Computed values

- AgAuCu (I4mm, tetragonal): DFT (LDA) density of states within about 0.2 eV of the Fermi level 0.292 states/eV per atom, mean Fermi velocity 10.60 10⁵ m/s
- Ba2CuAu (P63/mmc), +1.5% uniaxial strain along [1-100]: r2SCAN+D4 calculated band gap 0.00 eV